r2SCAN+rVV10 run on β-Si₃N₄(0001) at 6.0 Si-H/nm² plus 6.0 NH/nm², etch step (*N)2(*NH)SiH + HCl(g) → (*N)(*NH)SiHCl + *NH (HCl breaking the Si-N back bond (to *N)), 1.50 nm² cell (remark: not checked against measurements) finished: reactant adsorption energy (negative if bound) = -0.35 eV, relative energy of the product (separated reactants = 0) = 0.82 eV, reaction energy at the most favourable site found (product relative to separated reactants) = 0.02 eV
RPBE//rev-vdW-DF2 run on reaction SiH4* → SiH3* + H* on Si-terminated MnP-type RhSi(011) (axes b < a < c) precovered with 4.4 PF3 per nm², 1.58 nm² cell (remark: an adsorbed state may be short-lived; it may split as it lands; no saddle was found on the path; the reactant is unbound in this method, so this means little) finished: activation energy along the proposed path, from the adsorbed reactant = 0.52 eV
HSE run on HfZrO₄ (Pc, #7), Hᵢ-Sc_Hf complex, polar orthorhombic phase, Hf and Zr in alternate (001) planes, charge -1, spin 1/2, about C1 symmetry, nucleus: O with 1 H at 1.00 Å, 1 Sc at 2.16 Å, 1 Zr at 2.24 Å and 1 Hf at 2.28 Å, 3.42 Å from the atom with the most spin (remark: this charge is never the stable one) finished: a_iso(¹⁷O) = -75.5 MHz, uniaxial hyperfine constant b of the oxygen-17 nucleus (A∥ = a + 2b) = -9.93 MHz, CQ(¹⁷O) = -6.19 MHz, EFG asymmetry (Vxx − Vyy)/Vzz = 0.02, Voronoi spin population of the atom = 0.061 electrons, PAW-sphere s spin population of the atom = 0.008 electrons
r²SCAN run on As-doped InGaZnO₄ (R3m, 11.1% of In sites substituted, 1.4×10²¹ cm⁻³), crystal with Ga and Zn in separate layers, periodic array of neutral dopants, at the undoped r2SCAN lattice, site symmetry m, no spin-orbit coupling (remark: not checked against measurements) finished: computed host bandgap before doping = 1.749 eV
r²SCAN run on amorphous In-Zn oxide (In:Zn = 2:1), O atom (neighbours In at 2.08 Å (which has 5 O), In at 2.15 Å (6 O), In at 2.19 Å (6 O), In at 2.23 Å (6 O)), defect-free, quenched sample 4 (remark: not checked against measurements; a learned potential made the glass) finished: initial-state oxygen 1s core-electron binding energy minus its mean value in the film without defects = -0.04 eV
r2SCAN on r2SCAN+rVV10 geometries run on bare (001) surface of monoclinic HfO₂, Xe atom (bonded to 2 F) of intact adsorbed XeF2, coverage 0.95 per nm² (remark: the surface is metastable, as it has a lower form; at best metastable, as a reacted form is lower; less sure, as electrons probably drifted into a level that the hole pulls down) finished: Q_Bader of Xe (final state, incl. core-hole charge) = 1.46 e, adsorbate's uptake of Bader electrons in response to core ionisation (overstates the charge transfer) = 0.56
LAK on r2SCAN geometries run on amorphous GaZnO_x (Ga/Zn = 2/1), O atom (bonded to 3 Ga at 1.85 to 1.89 Å), defect-free, quenched sample 5 (remark: such values missed their lab check; a learned potential made the glass) finished: NQCC C_Q for ¹⁷O = 5.85 MHz
HSE06 ΔSCF on r2SCAN+rVV10 geometries run on clean InP(110) surface, Si atom (bonded to 2 N and 2 C) of intact adsorbed SiMe2(NMe2)2, coverage 0.68 per nm² (remark: not checked against measurements) finished: Si 2p3/2 core-level shift relative to Si bonded to 2 N and 2 C in gas-phase SiMe2(NMe2)2 = 0.30 eV